DFT results

MS0 run on Sc₄YLa₃S₁₂ [Pm] finished: conduction-band effective mass = 1.04 m_e
PBEsol run on CdBe₂S₂Se [Cmc2₁] finished: conduction-band effective mass = 0.50 m_e
r²SCAN+D4 run on MgBa₃O₄ [Pm3̄m] finished: conduction-band effective mass = 0.30 m_e
r²SCAN+D3(BJ) run on Zn3Sb6Se2S [Cm] finished: conduction-band effective mass = 0.25 m_e
LDA run on ReRb₂CsO₄ [I4̄] (remark: doubtful) finished: conduction-band effective mass = 2.18 m_e
TASK run on SnCsTe₃ [P1̄] finished: conduction-band effective mass = 0.62 m_e
LDA run on WAu₂S₄ [I4̄2m] finished: conduction-band effective mass = 0.32 m_e
HSE06 run on Pb₃TeO₄I₂ [Amm2] finished: conduction-band effective mass = 0.40 m_e